crystal; space group; system; functional; net moment change per monovacancy (ΔM_vac) [Bohr magnetons]
K2ZnSe2; Ibam, #72; neutral vacant Zn site; r²SCAN; 0.00
Ni13FeO14; C2/m, #12; neutral vacant Ni site; r2SCAN+U; 2
MgTc2O8; P-3m1, #164; neutral vacant O site; r²SCAN; 0.00
Al32AsP31; Pm; neutral Al vacancy; r²SCAN; 1
Ti4CuAu3; Pmmn, #59; neutral vacant Cu site; r²SCAN; 1.36
TaNbC; Pca21, #29; neutral vacant C site; r²SCAN; 0.00
GdNi3; P63/mmc, #194; neutral vacant Ni site; r²SCAN; 1.11
Mg3AsN; Cmcm, #63; neutral vacant N site; r²SCAN; 0.00
NaBiS2; R-3m; neutral Bi vacancy; r2SCAN+rVV10; 1
YInS2; R-3m, #166; neutral vacant S site; r2SCAN+rVV10; 0.00
BiAuS2; Pnma, #62; neutral vacant S site; HSE06+D3; 0.00
Cd2Sb2AsI; C2/c; neutral Cd vacancy; r2SCAN+rVV10; 0.58
SrIn2P2; P63/mmc, #194; neutral vacant In site; r2SCAN+rVV10; 0.00
LiZnTaO4; Imma; neutral O vacancy; r²SCAN; 0.00
BaHgSe; P4/nmm, #129; neutral vacant Se site; r2SCAN+rVV10; 0.00
ScPb; I41/amd, #141; neutral vacant Sc site; r²SCAN; 0.00
Ba4AcAsS4; I4/m, #87; neutral vacant S site; r2SCAN+rVV10; 1.01
Al2SbAs; R3m, #160; neutral vacant Al site; r2SCAN+rVV10; 0.00
Fe2AlN3; P3m1, #156; neutral vacant N site; r2SCAN+rVV10; 1
Nb3Ge (niobium-germanium); P42/n, #86; neutral vacant Ge site; r²SCAN; 0.00
Hf2Ta2Ni4ZnSn3; P-42m, #111; neutral vacant Ni site; r²SCAN; 0.00
Ni38TeO40; Cm, #8; neutral vacant Ni site; r2SCAN+U; 2
KPdSn3; I4mm, #107; neutral vacant Sn site; r²SCAN; 0.00
Sr8NiFe6RhO24; P4/mmm, #123; neutral vacant O site; r²SCAN; 0.94